{"formula": "CsCaCO3F", "sg": "P-62m", "case": "conduction-band electrons", "xc": "r2SCAN + SOC", "thermoelectric power at room temperature and a carrier density of 1e+21 cm⁻³ [μV/K]": -8}
{"formula": "NiNb2Se2S4", "sg": "C2/m", "case": "conduction-band electrons", "xc": "HSE06 + SOC", "thermoelectric power at room temperature and a carrier density of 1e+18 cm⁻³ [μV/K]": -5, "thermoelectric power at room temperature and a carrier density of 1e+19 cm⁻³ [μV/K]": -5}
{"formula": "La2TeO6", "sg": "P212121", "case": "electrons", "xc": "HSE06 + SOC", "thermoelectric power at room temperature and a carrier density of 1e+21 cm⁻³ [μV/K]": -14}
{"formula": "quartz-type BAsO4", "sg": "P3121", "case": "electrons", "xc": "r2SCAN + SOC", "thermoelectric power at room temperature and a carrier density of 1e+21 cm⁻³ [μV/K]": -15}
{"formula": "WYC2", "sg": "Pnma", "case": "holes", "xc": "r2SCAN + SOC", "remark": "The undoped crystal's own electrons and holes change the coefficient by 10 μV/K or more up to 10²¹ per cm³ at 300 K, up to 10²¹ at 600 K and up to 10²¹ at 900 K, and the second set's often at heavier doping and lower temperature too. Those values, of which some even have their sign reversed, hang on the overlap, and on giving electrons and holes the same relaxation time. r2SCAN can close a real gap. HSE06 gives these bands no gap", "thermoelectric power at room temperature and a carrier density of 1e+18 cm⁻³ [μV/K]": -1, "thermoelectric power at room temperature and a carrier density of 1e+19 cm⁻³ [μV/K]": -1, "thermoelectric power at room temperature and a carrier density of 1e+20 cm⁻³ [μV/K]": -1, "thermoelectric power at room temperature and a carrier density of 1e+21 cm⁻³ [μV/K]": -1}
{"formula": "SnLaF7", "sg": "P2_1/c", "case": "conduction-band electrons", "xc": "r2SCAN + SOC", "thermoelectric power at room temperature and a carrier density of 1e+21 cm⁻³ [μV/K]": -8}
{"formula": "Nb2P4O15", "sg": "P2_1", "case": "conduction-band electrons", "xc": "r2SCAN + SOC", "remark": "The electrons are so heavy that they may hop rather than move in bands, which the calculation assumes", "thermoelectric power at room temperature and a carrier density of 1e+21 cm⁻³ [μV/K]": -76}
{"formula": "SnZnO2", "sg": "C2/m", "case": "conduction-band electrons", "xc": "r2SCAN + SOC", "thermoelectric power at room temperature and a carrier density of 1e+21 cm⁻³ [μV/K]": -27}
{"formula": "Pd2OF2", "sg": "I41/amd", "case": "holes", "xc": "HSE06 + SOC", "remark": "The holes are so heavy that they may hop rather than move in bands, which the calculation assumes", "thermoelectric power at room temperature and a carrier density of 1e+18 cm⁻³ [μV/K]": 776, "thermoelectric power at room temperature and a carrier density of 1e+19 cm⁻³ [μV/K]": 578, "thermoelectric power at room temperature and a carrier density of 1e+20 cm⁻³ [μV/K]": 382, "thermoelectric power at room temperature and a carrier density of 1e+21 cm⁻³ [μV/K]": 200}
{"formula": "Sr2AuN", "sg": "Cmcm", "case": "holes", "xc": "r2SCAN + SOC", "remark": "The undoped crystal's own electrons and holes change the coefficient by 10 μV/K or more up to 10²⁰ per cm³ at 300 K, up to 10²⁰ at 600 K and up to 10²¹ at 900 K, and the second set's often at heavier doping and lower temperature too. Those values, of which some even have their sign reversed, hang on the gap, and on giving electrons and holes the same relaxation time. r2SCAN can close a real gap", "thermoelectric power at room temperature and a carrier density of 1e+21 cm⁻³ [μV/K]": 18}
{"formula": "CaAl2Si2-type Cd2BaAs2", "case": "conduction-band electrons", "xc": "HSE06 + SOC", "thermoelectric power at room temperature and a carrier density of 1e+18 cm⁻³ [μV/K]": -297, "thermoelectric power at room temperature and a carrier density of 1e+19 cm⁻³ [μV/K]": -165, "thermoelectric power at room temperature and a carrier density of 1e+20 cm⁻³ [μV/K]": -45}
{"formula": "K3TaO8", "sg": "I-42m", "case": "conduction-band electrons", "xc": "HSE06 + SOC", "thermoelectric power at room temperature and a carrier density of 1e+18 cm⁻³ [μV/K]": -590, "thermoelectric power at room temperature and a carrier density of 1e+19 cm⁻³ [μV/K]": -393, "thermoelectric power at room temperature and a carrier density of 1e+20 cm⁻³ [μV/K]": -206, "thermoelectric power at room temperature and a carrier density of 1e+21 cm⁻³ [μV/K]": -90}
{"formula": "PtYAs", "sg": "P6_3/mmc", "case": "conduction-band electrons", "xc": "r2SCAN + SOC", "remark": "The undoped crystal's own electrons and holes change the coefficient by 10 μV/K or more up to 10²¹ per cm³ at 300 K, up to 10²¹ at 600 K and up to 10²¹ at 900 K, and the second set's often at heavier doping and lower temperature too. Those values hang on the overlap, and on giving electrons and holes the same relaxation time. r2SCAN can close a real gap", "thermoelectric power at room temperature and a carrier density of 1e+18 cm⁻³ [μV/K]": -7, "thermoelectric power at room temperature and a carrier density of 1e+19 cm⁻³ [μV/K]": -7, "thermoelectric power at room temperature and a carrier density of 1e+20 cm⁻³ [μV/K]": -7}
{"formula": "SrCu2F8", "sg": "I422", "case": "holes", "xc": "HSE06 + SOC", "remark": "The holes are so heavy that they may hop rather than move in bands, which the calculation assumes", "thermoelectric power at room temperature and a carrier density of 1e+18 cm⁻³ [μV/K]": 762, "thermoelectric power at room temperature and a carrier density of 1e+19 cm⁻³ [μV/K]": 563, "thermoelectric power at room temperature and a carrier density of 1e+20 cm⁻³ [μV/K]": 366, "thermoelectric power at room temperature and a carrier density of 1e+21 cm⁻³ [μV/K]": 183}
{"formula": "Nb2LaRb2O7Cl", "sg": "P4/mmm", "case": "holes", "xc": "HSE06 + SOC", "thermoelectric power at room temperature and a carrier density of 1e+18 cm⁻³ [μV/K]": 721, "thermoelectric power at room temperature and a carrier density of 1e+19 cm⁻³ [μV/K]": 522, "thermoelectric power at room temperature and a carrier density of 1e+20 cm⁻³ [μV/K]": 324, "thermoelectric power at room temperature and a carrier density of 1e+21 cm⁻³ [μV/K]": 128}
{"formula": "VAg3Se3S", "sg": "R3m", "case": "conduction-band electrons", "xc": "HSE06 + SOC", "remark": "The electrons are so heavy that they may hop rather than move in bands, which the calculation assumes", "thermoelectric power at room temperature and a carrier density of 1e+18 cm⁻³ [μV/K]": -777, "thermoelectric power at room temperature and a carrier density of 1e+19 cm⁻³ [μV/K]": -578, "thermoelectric power at room temperature and a carrier density of 1e+20 cm⁻³ [μV/K]": -382, "thermoelectric power at room temperature and a carrier density of 1e+21 cm⁻³ [μV/K]": -195}
{"formula": "Sb2Te3", "sg": "C2/m", "case": "holes", "xc": "HSE06 + SOC", "thermoelectric power at room temperature and a carrier density of 1e+21 cm⁻³ [μV/K]": 28}
{"formula": "nevskite (BiSe)", "case": "conduction-band electrons", "xc": "r2SCAN + SOC", "remark": "The undoped crystal's own electrons and holes change the coefficient by 10 μV/K or more up to 10²⁰ per cm³ at 300 K, up to 10²⁰ at 600 K and up to 10²⁰ at 900 K, and the second set's often at heavier doping and lower temperature too. Those values hang on the overlap, and on giving electrons and holes the same relaxation time. r2SCAN can close a real gap. HSE06 gives these bands no gap", "thermoelectric power at room temperature and a carrier density of 1e+21 cm⁻³ [μV/K]": -23}
{"formula": "ZnBi2F8", "sg": "C2/m", "case": "holes", "xc": "HSE06 + SOC", "thermoelectric power at room temperature and a carrier density of 1e+18 cm⁻³ [μV/K]": 653, "thermoelectric power at room temperature and a carrier density of 1e+19 cm⁻³ [μV/K]": 454, "thermoelectric power at room temperature and a carrier density of 1e+20 cm⁻³ [μV/K]": 259, "thermoelectric power at room temperature and a carrier density of 1e+21 cm⁻³ [μV/K]": 86}
{"formula": "NiTaP2", "sg": "Pnma", "case": "conduction-band electrons", "xc": "r2SCAN + SOC", "remark": "The undoped crystal's own electrons and holes change the coefficient by 10 μV/K or more up to 10²¹ per cm³ at 300 K, up to 10²¹ at 600 K and up to 10²¹ at 900 K, and the second set's often at heavier doping and lower temperature too. Those values, of which some even have their sign reversed, hang on the overlap, and on giving electrons and holes the same relaxation time. r2SCAN can close a real gap", "thermoelectric power at room temperature and a carrier density of 1e+18 cm⁻³ [μV/K]": 9, "thermoelectric power at room temperature and a carrier density of 1e+19 cm⁻³ [μV/K]": 9, "thermoelectric power at room temperature and a carrier density of 1e+20 cm⁻³ [μV/K]": 10}
{"formula": "ordered Ba0.5Sr0.5BiO3", "sg": "P2_1", "case": "conduction-band electrons", "xc": "HSE06 + SOC", "thermoelectric power at room temperature and a carrier density of 1e+21 cm⁻³ [μV/K]": -30}
{"formula": "SnMgCu2Se4", "sg": "I-42m", "case": "holes", "xc": "HSE06 + SOC", "thermoelectric power at room temperature and a carrier density of 1e+18 cm⁻³ [μV/K]": 510, "thermoelectric power at room temperature and a carrier density of 1e+19 cm⁻³ [μV/K]": 315, "thermoelectric power at room temperature and a carrier density of 1e+20 cm⁻³ [μV/K]": 144, "thermoelectric power at room temperature and a carrier density of 1e+21 cm⁻³ [μV/K]": 60}
{"formula": "Ta3Ru5B2", "sg": "P4/mbm", "case": "electrons", "xc": "HSE06 + SOC", "thermoelectric power at room temperature and a carrier density of 1e+20 cm⁻³ [μV/K]": -6, "thermoelectric power at room temperature and a carrier density of 1e+21 cm⁻³ [μV/K]": -2}
{"formula": "In4IrCa", "sg": "Pmma", "case": "holes", "xc": "HSE06 + SOC", "thermoelectric power at room temperature and a carrier density of 1e+18 cm⁻³ [μV/K]": 2, "thermoelectric power at room temperature and a carrier density of 1e+19 cm⁻³ [μV/K]": 2}